Formula & System & Functional & Remark & Reaction energy from total electronic energies [eV] & Reaction Gibbs energy at 200 °C with all gaseous species at partial pressures of 1 bar [eV] & Reaction Gibbs energy at 300 °C with all gaseous species at partial pressures of 1 bar [eV] & Reaction Gibbs energy at 400 °C with all gaseous species at partial pressures of 1 bar [eV] \\
\hline
reaction 1/2 [RuF5]2(g) + 5/4 CH3OH(g) → Ru(s) + 5/4 CO(g) + 5 HF(g) & - & RPBE//rev-vdW-DF2 & this method missed its lab check, putting depositions too far uphill & -1.75 & -5.01 & -5.63 & -6.26 \\
reaction Ir(acac)(CO)2(g) + 15/4 O2(g) → Ir(s) + 3 CO2(g) + 4 CO(g) + 2 H2(g) + 3/2 H2O(g) & acac: acetylacetonate & RPBE//rev-vdW-DF2 & this method missed its lab check, putting depositions too far uphill & -11.15 & -15.48 & -16.26 & -17.05 \\
reaction Rh(C2H4)2Cp(g) + 9 HCOOH(g) → Rh(s) + 18 CO(g) + 31/2 H2(g) & - & optB88-vdW//rev-vdW-DF2 & this method missed its lab check, putting depositions too far uphill & 19.86 & 0.52 & -2.69 & -5.92 \\
reaction MoCp(CO)2(NO)(g) + 5 H2O2(g) → Mo(s) + 6 CO2(g) + CO(g) + 15/2 H2(g) + 1/2 N2(g) & - & rev-vdW-DF2 & this method missed its lab check, putting depositions too far uphill & -13.48 & -20.08 & -21.14 & -22.21 \\
reaction NbI5(g) + 17/3 SiH4(g) → NbSi2(s) + 2/3 SiHI3(g) + 3 SiH3I(g) + 13/2 H2(g) & - & r2SCAN+rVV10//rev-vdW-DF2 & this method missed its lab check, putting depositions too far uphill & -2.00 & -4.06 & -4.45 & -4.85 \\
reaction 3 Mo(CO)6(g) + 4/3 SiH3Cl(g) → Mo3Si(s) + 1/3 SiCl4(g) + 18 CO(g) + 2 H2(g) & - & rev-vdW-DF2 & this method missed its lab check, putting depositions too far uphill & 13.75 & 2.05 & -0.16 & -2.35 \\
reaction of gaseous Ni(CH$_{2}$CHCH$_{2}$)$_{2}$ with 2 SiH$_{4}$(g) to give solid NiSi$_{2}$, 2 CH$_{3}$CHCH$_{2}$(g) and 3 H$_{2}$(g) & - & RPBE//rev-vdW-DF2 & this method missed its lab check, putting depositions too far uphill & -2.64 & -3.75 & -3.99 & -4.24 \\
reaction 58 TiAl(s) + Ti(CH3CH(CH3)O)4(g) → 29 TiAl2(s) + 14 TiH2(s) + 12 TiC(s) + 4 TiO(s) & - & optB88-vdW//rev-vdW-DF2 & this method missed its lab check, putting depositions too far uphill & -39.82 & -38.10 & -37.23 & -36.41 \\
reaction Ti(CH3)2Cp2(g) + 7/2 [AlI3]2(g) + 17/2 H2(g) → Al3Ti(s) + 2 AlCp(g) + 2 Al(CH3)I2(g) + 17 HI(g) & - & optB88-vdW//rev-vdW-DF2 & this method missed its lab check, putting depositions too far uphill & 21.56 & 14.68 & 13.40 & 12.15 \\
Mo(PF$_{3}$)$_{6}$(g) + 4 SiH$_{3}$Cl(g) → MoSi$_{2}$(s) + 6 PF$_{3}$(g) + 2 SiCl$_{2}$(g) + 6 H$_{2}$(g) & - & optB88-vdW//rev-vdW-DF2 & this method missed its lab check, putting depositions too far uphill & 4.42 & -2.37 & -3.63 & -4.89 \\
reaction TiCl4(g) + Si2Cl6(g) + 5 H2(g) → TiSi2(s) + 10 HCl(g) & - & rev-vdW-DF2 & this method missed its lab check, putting depositions too far uphill & 7.47 & 5.33 & 4.88 & 4.45 \\
gas-to-solid reaction forming one Co(s) from Co(CH$_{2}$CHCH$_{2}$)(CO)$_{3}$(g) and 1/2 H$_{2}$(g), with 3/2 C$_{2}$H$_{4}$(g) and 3 CO(g) as by-products & - & RPBE//rev-vdW-DF2 & this method missed its lab check, putting depositions too far uphill & 2.17 & -0.10 & -0.55 & -0.98 \\